HfO2 (hafnium dioxide) in Pca21, W_Hf defect, charge -2, spin 1, about C1 symmetry, nucleus: O with 3 Hf at 2.12 to 2.24 Å and 1 W at 2.20 Å, 2.2 Å from the atom with the most spin
functional: r2SCAN on HSE06 geometries
remark: this charge is never the stable one; the electron may be partly the host's own; in a test radical the isotropic part was over 25% off the all-electron value
¹⁷O isotropic hyperfine coupling constant: -9.07 MHz
electron–nuclear dipolar coupling constant T for ¹⁷O (A∥ = A_iso + 2T): 2.08 MHz

cubic gallium(III) arsenide, nearest-neighbor As_Ga–Se_As pair, charge +1, atom: As with 3 As at 2.49 Å and 1 Se at 3.02 Å, part of the defect
functional: HSE06 ΔSCF on r2SCAN geometries
remark: such values missed their lab check; one k-point can split like atoms by about 0.3 eV
As 3d BE shift vs. pristine crystal: 1.16 eV

W vacancy near the interface of hexagonal BN on monolayer WSe2, 3.2 Å into the monolayer WSe2 from interface 2, at a site bonded to 6 Se, Fermi level at the VBM of monolayer WSe2, against bcc W
functional: HSE06+D3(BJ)
remark: one site in one model; includes a wider rearrangement of the stack; not converged with the cell's size; a hybrid's energy for a metal is a doubtful reference; not checked against measurements
ΔEf, charge state +1: 6.22 eV
ΔEf, charge state 0: 6.21 eV

bare Co(0001) slab, C atom (bonded to H and 2 C, and to Co of the surface; one of 3 alike) of intact adsorbed benzotriazole, 1.19 nm⁻² coverage
functional: RPBE ΔSCF on r2SCAN+rVV10 geometries
remark: not checked against measurements
core-level C 1s binding-energy shift (relative to C bonded to H and 2 C in gaseous benzotriazole, a mean over 3 such atoms, after adding the adsorbate-free surface's work function): -1.08 eV